[TM] CsRbTeCl4Br2 [I-4m2] (remark: doubtful: it includes the strain energy of another functional's geometry): energy of mixing from Cs2TeCl4Br2 and Rb2TeCl4Br2 in the I4/mmm structure = 1.589 meV/atom